PET-OMat-S (machine-learned potential) predicts that tetragonal ZrRh6Ga in P4/mmm (remark: without LO-TO splitting) has a top optical phonon of 216 cm-1.
DD-RSH-CAM+SOC gives Ba3SrSn2O6 in P-3m1 a calculated smallest direct gap of 3.711 eV.
r2SCAN gives tetragonal Hf2CrNi in P4/mmm an energy of formation of -0.1 eV/atom.
HSE06 predicts that TaRuGe in P-6m2 has a volume of 15 Å³/atom.
PBEsol predicts that tetragonal MgAg2ZrSe4 in I-4 (biaxially strained by +3.6% in the (001) plane) has a volume of 27 Å³/atom.
PBEsol gives AlIn2N2P in P3m1 a density of states within about 0.2 eV of the Fermi level of 0.130 states/eV per atom.
r2SCAN+rVV10 predicts that C6H6Cl6FeO9Ru2 in P-1 has a longest distance from H to its first shell of neighbours of 0.991 Å.
sX-LDA predicts that trigonal TeAsI in P3m1 has a volume of 30 Å³/atom.